DFT results

compound; symmetry; case; theory; B off-centering distance d_off [Å]
4H-SiC; -; point defect B_Si, 4H polytype, hexagonal (h) Si site, charge -1; r2SCAN; 0.00
monoclinic ZrO2; -; point defect B_Zr, charge -1, B relaxed off the site, like an interstitial beside a vacancy; r2SCAN; 1.29
zincblende AlSb; -; point defect B_Al, neutral; r2SCAN; 0.01
MgO; Fm-3m; B on Mg's site, neutral, 1 unpaired electron, B relaxed off the site; r2SCAN; 0.68
monoclinic HfO2; P21/c; B on Hf's site, charge -1, B relaxed off the site, like an interstitial beside a vacancy; r2SCAN; 1.25